Computed values

Crystal	Space group	Case	Method	Calculated band gap [eV]
CdSiPAs	#9	-	PBE0	2.54
(101̄1)-oriented Nb₃N₂ surface	#167	8.7 Å thick	DFT-HSE06	0.00
(100)-oriented Hf₂CN surface	#129	6.4 Å thick	r²SCAN+SOC	0.00
IrNi5	C2/m	(110) surface, 12.8 Å film	DFT-HSE06	0.00
Y₂Pt₆Al	-	(001)-oriented film, around 12 Å in thickness, indices relative to the ordered structure's axes, outermost Pt exchanged for Au	AM05	0.00
Mn3Fe	P63/mmc	(0001) surface, 11.7 Å film	DFT (LDA)	0.00
ZrCoSi3	Cmmm	(100) surface, 5.7 Å film	DFT-HSE06	0.00
Ga2GeTe	I-42d	(110) surface, 4.2 Å film	DFT (LDA)	1.08
(100)-oriented La₂PtGa surface	#11	11.4 Å thick	DFT-HSE06	0.00
CaMg3	P63/mmc	(10-11) surface, 3.9 Å film	HISS	0.00
PbZnCd2SSe3	Pm	-	MS2	1.49
ordered Mg₀.₂₅Zn₀.₇₅S₀.₅Te₀.₅	#6	-	RS-DDH	1.69